Calculated properties

SevenNet-l3i5 (machine-learned potential) predicts that SrMn2As2 (P-3m1) (-0.8% equibiaxial strain in (0001)) has a volume of 20.9 Å³/atom.

r²SCAN gives HfNb3Se8 (P-4m2) (under 1 GPa pressure) a volume of 22.1 Å³/atom.